First-principles data

Calculations on F on O's site next to Y on Hf's site in monoclinic HfO2 [P21/c] (charge -1, spin 1/2, on the O site with 3 Hf at a mean 2.08 Å, about C1 symmetry, nucleus: Hf with 6 O at 2.07 to 2.27 Å and 1 F at 2.16 Å, with the most spin) with DD-PBE0 on HSE06 geometries yield a Voronoi atomic spin population ρ of 0.280 electrons.